Simulation summary

With r2SCAN+SOC, we obtain for cubic Fr₂KYI₆ (space group Fm3̄m) a formation energy from the elements of -1.8 eV/atom.
With DFT-HSE06, we obtain for rhombohedral In₅NAs₃Sb (space group R3m) (at 1 GPa) a calculated electronic band gap of 0.0 eV.
With r2SCAN+D3(BJ)-ATM, we obtain for monoclinic SrZnWO₅ (space group C2/c) a calculated direct band gap of 2.938 eV.
Calculations on tetragonal La₃FeSb (space group P4mm) with optB88-vdW yield an atomic volume of 29 A^3/atom.
Calculations on cubic Ca₆Sn₂O (space group Fm3̄m) with DFT-r2SCAN yield a formation energy from the elements of -1.2 eV/atom.
With r2SCAN+SOC, we obtain for tetragonal HfPbO₄ (space group P4̄2₁m) an atomic volume of 13 A^3/atom.
With DFT-r2SCAN, we obtain for trigonal MgTlBiCl₆ (space group P312) a harmonic average of the effective mass of holes over crystal directions of 1.953 m_0.
Calculations on monoclinic La₄Ga₃Si₅ (space group Cm) with DFT-PBEsol yield a formation energy from the elements of -0.7 eV/atom.
Calculations on Au2CuSb2Sn (space group R3m) with DFT-HSE06 yield a formation energy from the elements of 0.0 eV/atom.
With BEEF-vdW, we obtain for hexagonal Nb₄InZnC₂ (space group P6̄m2) a density of states N(E) averaged over approximately E_F ± 0.2 eV of 0.406 states/eV per atom.
With PET-MAD-S 1.6 (machine-learned potential), we obtain for Cs4AgAuPAs (space group Cm) a K_0 of 18 GPa.
With DFT-HSE06, we obtain for rhombohedral NaICl₆ (space group R3̄) (remark: without LO-TO splitting) a highest-frequency Γ mode without LO–TO splitting of 298 cm^-1.